DFT results

1. deposition of solid Mo from gaseous Mo(CH2CHCHCH2)3 and CH3CH(CH3)OH by Mo(CH2CHCHCH2)3 + 3 CH3CH(CH3)OH → Mo + 3 CH3C(CH3)O + 6 C2H4, with all other species gaseous: r2SCAN+rVV10//rev-vdW-DF2 (remark: this method missed its lab check, putting depositions too far uphill) electronic reaction energy 2.79 eV, reaction free energy with each gas at 1 bar (200 °C) -2.05 eV, reaction free energy with each gas at 1 bar (300 °C) -2.95 eV, reaction free energy with each gas at 1 bar (400 °C) -3.85 eV
2. dissociation step *CCC → *C2 + *C on the Si-terminated (110) facet of Mo5Si3: RPBE//rev-vdW-DF2 (remark: not checked against measurements) reaction energy (each species adsorbed separately) 1.43 eV
3. reaction Ir(MeCp)(cod)(g) + 75/2 N2O(g) → Ir(s) + 14 CO2(g) + 75/2 N2(g) + 19/2 H2O(g), cod: 1,5-cyclooctadiene: RPBE//rev-vdW-DF2 (remark: this method missed its lab check, putting depositions too far uphill) electronic reaction energy -91.92 eV, reaction free energy with each gas at 1 bar (200 °C) -110.00 eV, reaction free energy with each gas at 1 bar (300 °C) -113.42 eV, reaction free energy with each gas at 1 bar (400 °C) -116.90 eV
4. gallium zinc oxide (amorphous, 1 Ga per 5 Zn), Zn atom (bonded to 4 O; 3.47 Å from the defect) (the lower in coupling of 2 such) at an O vacancy (charge +2; the missing O was bonded to 4 Zn; nearest metals Zn at 2.1 Å, Zn at 2.3 Å, Zn at 2.3 Å, Zn at 2.4 Å and Zn at 2.9 Å): LAK on r2SCAN geometries (remark: such values missed their lab check; a learned potential made the glass) quadrupole coupling C_Q of ⁶⁷Zn -17.9 MHz
5. InGaZnO4 quenched into the amorphous state at 270 K ps⁻¹, In atom (neighbours O at 2.05, 2.11, 2.12, 2.12 and 2.32 Å; nearest metal Zn at 3.23 Å; 2.29 Å from the defect) at an O vacancy (charge +1; the missing O was bonded to 3 In and 1 Ga; nearest metals In at 2.1 Å, In at 2.3 Å, Ga at 2.7 Å, In at 2.8 Å and In at 3.6 Å): r2SCAN (remark: not checked against measurements; a learned potential made the glass; it may ionize in a larger cell; this method's Ga and In couplings were 30 to 70% too small in two measured radicals; the isotropic part lacks core polarization; this form is never the stable one in HSE06) isotropic ¹¹⁵In hyperfine coupling 120 MHz, principal ¹¹⁵In hyperfine value (smallest in size) 114 MHz, principal ¹¹⁵In hyperfine value (middle in size) 115 MHz, principal ¹¹⁵In hyperfine value (largest in size) 132 MHz
6. indium zinc oxide (amorphous, 1 In per 3 Zn), Zn atom (bonded to 4 O at 1.92 to 2.13 Å), pristine structure from quench run 1: r2SCAN with semicore states (remark: such values missed their lab check; a learned potential made the glass; the sign means little, as η is near 1) quadrupole coupling C_Q of ⁶⁷Zn 35.3 MHz
7. gas-phase dissociation Mo(NMe2)4 → Mo(NMe2)3 + NMe2: r2SCAN-D4//ωB97X-D3(BJ) (remark: not checked against measurements) bond dissociation energy at 0 K 2.73 eV
8. bare (0001) surface of α-Al2O3, I atom (bonded to Si) of intact adsorbed SiH2I2, at a coverage of 0.73/nm²: r2SCAN ΔSCF on r2SCAN+rVV10 geometries (remark: not checked against measurements; at best metastable, as a reacted form is lower) core-level I 3d5/2 binding-energy shift (relative to I bonded to Si in gaseous SiH2I2) -1.36 eV, initial-state part of the I 3d5/2 shift (relative to I bonded to Si in gaseous SiH2I2) -0.33 eV, final-state (screening) part of the I 3d5/2 shift (relative to I bonded to Si in gaseous SiH2I2) -1.03 eV
9. cation-anion co-doped m-HfO2 (P21/c), Ta on 6.25% of cation sites, N on 3.12% of anion sites, fully relaxed, single Hf30Ta2O62N2 SQS: HSE06 mean static permittivity (at fixed strain) 17.7, lowest principal static permittivity (at fixed strain) 14.6, middle principal static permittivity (at fixed strain) 18.6, highest principal static permittivity (at fixed strain) 19.8
10. CN(ads) layer on hex-MoSi2(10-11) (Si-term.), in-plane cell area 1.07 nm²: rev-vdW-DF2 (remark: the surface itself rearranges; may be far too high, as forms that rebuild the surface were set aside) work function (14.1 per nm²) 8.22 eV, mean Bader charge per adsorbate (14.1 per nm²) -1.32 e
11. monoclinic HfO2, nickel interstitial (Ni_i), 1E20 defects/cc, defect charge +2, free-carrier scattering off: r2SCAN + T-matrix and Boltzmann transport (remark: this method missed its lab check on dopants that give free carriers; the defect's scattering is probably a little low; the host's anharmonic force constants fit less well than usual) mean phonon-defect scattering rate from the force-constant change alone (1.5 THz) 3.2 ns⁻¹, mean phonon-defect scattering rate from the force-constant change alone (2 THz) 8.1 ns⁻¹, mean phonon-defect scattering rate from the force-constant change alone (3 THz) 34 ns⁻¹, mean phonon-defect scattering rate from the force-constant change alone (4 THz) 66 ns⁻¹, mean phonon-defect scattering rate from the force-constant change alone (6 THz) 110 ns⁻¹, mean phonon-defect scattering rate from the force-constant change alone (8 THz) 97 ns⁻¹
12. Sc(CH3NC(CH3)NCH2)(Me-amd) adsorbed on Sc/Si-terminated ScSi(010) (axes c < a < b), Me-amd: N,N'-dimethylacetamidinate: RPBE//rev-vdW-DF2 (remark: the same calculation in rev-vdW-DF2 missed its lab check) formation energy (against Sc(s), CH4(g), NH3(g) and H2(g)) 7.63 eV